Calculated properties

[DFT (r2SCAN)] Cr1 V2 W1 (F-43m): formation energy = 0.01 eV/atom